Calculated properties

Formula; Case; Method; Shortest W-Ru distance from the solute [Å]; Shortest W-Al distance from the solute [Å]; Bader charge of the W solute [e]; Voronoi volume of the W solute [Å³]
W substituting for Ru at the Σ5 (210)[001] symmetric tilt grain boundary in RuAl with the CsCl structure; lowest-energy site, one solute atom per 1.19 nm²; r2SCAN; 2.49; 2.59; 0.46; 15.0